Computed values

DFT (PBE) predicts that Ce2Co3Ni [R-3m, rhombohedral] has an E_form of -0.28 eV atom⁻¹.